{"compound": "monoclinic C3HfNb2", "space_group": "C2/m", "method": "PBE", "density of states within about 0.4 eV of the Fermi energy [states/eV per atom]": 0.323}
{"compound": "hexagonal AlHf4N3", "space_group": "P6_3/mmc", "method": "PBE", "density of states within about 0.4 eV of the Fermi energy [states/eV per atom]": 0.217}
{"compound": "rock salt CSi", "space_group": "Fm-3m", "system": "Al-on-Si substitution (Al_Si), doped with 3.7% aluminum", "method": "GFN1-xTB (tight binding)", "density of states within about 0.4 eV of the Fermi energy [states/eV per atom]": 0.102}
{"compound": "trigonal ScZr", "space_group": "P3m1", "system": "neutral Zr on the Sc site (Zr_Sc) (site 3 of 5), 40-atom supercell", "method": "rSCAN", "density of states within about 0.4 eV of the Fermi energy [states/eV per atom]": 1.248}
{"compound": "Ag5Pb2O6", "space_group": "P-31m", "system": "In substituting for Ag (3-fold site), 1 in 10", "method": "r2SCAN", "remark": "doubtful: the average over energy may be far from the value at the Fermi level itself, and can even change the other way", "density of states within about 0.4 eV of the Fermi energy [states/eV per atom]": 0.117}
{"compound": "PbSiGe2", "space_group": "R3m", "system": "neutral Ge vacancy (next to 3 Pb and 1 Si), 28-atom cell", "method": "LDA", "density of states within about 0.4 eV of the Fermi energy [states/eV per atom]": 0.254}
{"compound": "Ga3Al3N3As2P", "space_group": "P31m", "system": "Si substituting for Ga (3-fold site), 1 in 9", "method": "PBEsol", "density of states within about 0.4 eV of the Fermi energy [states/eV per atom]": 0.157}
{"compound": "L10 CuNi", "system": "Au-on-Cu substitution (Au_Cu), 1-in-16 replacement", "method": "r²SCAN+rVV10", "remark": "doubtful", "density of states within about 0.4 eV of the Fermi energy [states/eV per atom]": 1.054}
{"compound": "rhombohedral AgAu", "space_group": "R-3m", "system": "Cd-on-Au substitution (Cd_Au), doped with 12.5% cadmium", "method": "PBE", "density of states within about 0.4 eV of the Fermi energy [states/eV per atom]": 0.301}
{"compound": "CoNiCu", "space_group": "P3m1", "system": "Fe substituting for Co, 25% Fe", "method": "revTPSS", "density of states within about 0.4 eV of the Fermi energy [states/eV per atom]": 0.915, "spin polarization ratio near the Fermi energy [%]": -61.91, "total magnetic moment per cell [μ_B]": 10.03, "maximum atom-resolved spin moment [μ_B]": 2.712}
{"compound": "C15 Laves phase BaRh2", "system": "neutral interstitial C atom (C_i), 24-atom supercell", "method": "rev-vdW-DF2", "density of states within about 0.4 eV of the Fermi energy [states/eV per atom]": 1.215}
{"compound": "MnZn", "space_group": "Pm-3m", "system": "neutral Mn vacancy, 32-atom cell", "method": "PBEsol", "density of states within about 0.4 eV of the Fermi energy [states/eV per atom]": 0.618, "spin polarization ratio near the Fermi energy [%]": -40.22, "total magnetic moment per cell [μ_B]": 42.06, "maximum atom-resolved spin moment [μ_B]": 2.923}
{"compound": "Ag3Cd", "space_group": "P63/mmc", "system": "neutral Ag-on-Cd antisite, 24-atom cell", "method": "r2SCAN", "remark": "doubtful", "density of states within about 0.4 eV of the Fermi energy [states/eV per atom]": 0.316}
{"compound": "fluorite-type Al2Cu", "space_group": "Fm-3m", "method": "LDA", "density of states within about 0.4 eV of the Fermi energy [states/eV per atom]": 0.280}
{"compound": "orthorhombic MgSc3", "space_group": "Imm2", "method": "LDA", "density of states within about 0.4 eV of the Fermi energy [states/eV per atom]": 1.559}
{"compound": "cubic Cu3Ni", "space_group": "Fm-3m", "system": "Mn-on-Ni substitution (Mn_Ni), 1-in-8 replacement", "method": "PBE", "density of states within about 0.4 eV of the Fermi energy [states/eV per atom]": 0.532, "spin polarization ratio near the Fermi energy [%]": -8.44, "total magnetic moment per cell [μ_B]": 3.967, "maximum atom-resolved spin moment [μ_B]": 3.555}
{"compound": "orthorhombic Al3Pd5", "space_group": "Pbam", "system": "neutral Al on the Pd site (Al_Pd) (next to 6 Al and 7 Pd), 32-atom supercell", "method": "PBEsol", "density of states within about 0.4 eV of the Fermi energy [states/eV per atom]": 0.341}
{"compound": "hexagonal MoN2Ta", "space_group": "P-6m2", "method": "PBEsol", "density of states within about 0.4 eV of the Fermi energy [states/eV per atom]": 0.423}
{"compound": "orthorhombic BaZn2", "space_group": "Imma", "method": "PBE", "density of states within about 0.4 eV of the Fermi energy [states/eV per atom]": 0.698}
{"compound": "ZrTa4C5", "space_group": "R-3m", "system": "neutral Zr-on-Ta antisite (site 2 of 2), 40-atom cell", "method": "r2SCAN", "density of states within about 0.4 eV of the Fermi energy [states/eV per atom]": 0.278}
{"compound": "tetragonal FeNi4Pd2Pt", "space_group": "P4mm", "system": "neutral vacant Pd site (Va_Pd), 32-atom supercell", "method": "r2SCAN", "density of states within about 0.4 eV of the Fermi energy [states/eV per atom]": 0.927, "spin polarization ratio near the Fermi energy [%]": -64.31, "total magnetic moment per cell [μ_B]": 28.55, "maximum atom-resolved spin moment [μ_B]": 3.285}
{"compound": "LaRu2Si2", "space_group": "I4/mmm", "system": "Ge substituting for Si, 1 in 10", "method": "PBEsol", "density of states within about 0.4 eV of the Fermi energy [states/eV per atom]": 0.485}
{"compound": "TaW3S4Se4", "space_group": "P3m1", "method": "GFN1-xTB (tight binding)", "density of states within about 0.4 eV of the Fermi energy [states/eV per atom]": 0.299}
{"compound": "cubic Li3Pb", "space_group": "Fm-3m", "system": "Bi-on-Pb substitution (Bi_Pb), 1-in-8 replacement", "method": "PBE", "density of states within about 0.4 eV of the Fermi energy [states/eV per atom]": 0.315}
{"compound": "tetragonal Ba2CuHgS4", "space_group": "P4/mmm", "system": "As-on-S substitution (As_S) (5-fold site), 1-in-16 replacement", "method": "r2SCAN", "remark": "doubtful", "density of states within about 0.4 eV of the Fermi energy [states/eV per atom]": 0.221}
{"compound": "trigonal Al3As4BGa4N4", "space_group": "P3m1", "method": "WC", "density of states within about 0.4 eV of the Fermi energy [states/eV per atom]": 0.121}
{"compound": "Ge2SiC", "space_group": "P3m1", "system": "neutral Si interstitial, 36-atom cell", "method": "PBEsol", "density of states within about 0.4 eV of the Fermi energy [states/eV per atom]": 0.218}
{"compound": "hexagonal N3TaW2", "space_group": "P-6m2", "system": "neutral vacant W site (Va_W), 24-atom supercell", "method": "LDA", "density of states within about 0.4 eV of the Fermi energy [states/eV per atom]": 0.251}
{"compound": "orthorhombic IrO4Ti", "space_group": "Cmmm", "system": "neutral vacant Ti site (Va_Ti), 24-atom supercell", "method": "PBEsol", "density of states within about 0.4 eV of the Fermi energy [states/eV per atom]": 0.550}
{"compound": "L21 Cu2InSc", "system": "Pb-on-In substitution (Pb_In), 1-in-8 replacement", "method": "PBE", "density of states within about 0.4 eV of the Fermi energy [states/eV per atom]": 0.344}
{"compound": "ZrTiN2", "space_group": "R-3m", "system": "V substituting for Ti, 14.3% V", "method": "PBEsol", "density of states within about 0.4 eV of the Fermi energy [states/eV per atom]": 0.414}
{"compound": "rock salt PSn", "space_group": "Fm-3m", "system": "neutral P on the Sn site (P_Sn), 32-atom supercell", "method": "revPBE", "density of states within about 0.4 eV of the Fermi energy [states/eV per atom]": 0.334}